Calculated properties

Calculations on Sc solute atom in the [001]-tilt Σ5 (310) symmetric grain boundary of bcc Mo (one solute atom per 0.78 nm²) with PBEsol (remark: the same calculation in r2SCAN missed its lab check) yield a ΔE<sub>seg</sub> for the most stable segregation site, bulk Mo substitutional reference (negative = attractive) of -0.29 eV.